Sr2CaPd2 (space group P4/mbm) was studied in DFT-r2SCAN, where its mean interband ε2 from 800 to 2500 nm equals 34. Within DFT-r2SCAN, Sc$_{6}$SbP$_{3}$S$_{2}$ (space group C2/m, monoclinic) is found to have a mean interband ε2 from 800 to 2500 nm of 5.4. La$_{3}$Rh$_{2}$In$_{3}$Ge (space group P-62m, hexagonal) was studied in DFT-r2SCAN, where its mean interband ε2 from 800 to 2500 nm equals 33. YSb$_{2}$ (space group Cmce, orthorhombic) was studied in r²SCAN+rVV10, where its mean interband ε2 from 800 to 2500 nm equals 23. AgSb2Se4 (space group C2/m) was studied in r²SCAN+rVV10, where its mean interband ε2 from 800 to 2500 nm equals 3.9. Within DFT-r2SCAN, CaAu$_{10}$Zn$_{2}$ (space group Fmmm, orthorhombic) is found to have a mean interband ε2 from 800 to 2500 nm of 52. Within DFT-r2SCAN, Ti5Ru6Zn (space group Immm) is found to have a mean interband ε2 from 800 to 2500 nm of 24. D022 NbGa$_{3}$ was studied in DFT-r2SCAN, where its mean interband ε2 from 800 to 2500 nm equals 11.